r²SCAN + SOC run on Br6 Pd1 Se2 in P-1, no. 2 finished: valence-band spin splitting = 0.00 meV, spin-splitting parameter α of the valence band = 0.00 eV Å, conduction-band spin splitting Δc = 0.00 meV, spin-splitting coefficient α for conduction electrons = 0.00 eV Å